Computed values

- rhombohedral Ag2GeBr6 in R-3: r²SCAN+rVV10 formation energy from the elements -0.48 eV per atom
- orthorhombic Zr3V5N4 in Pmm2, non-spin-polarized: DFT-PBE formation energy from the elements -1.05 eV per atom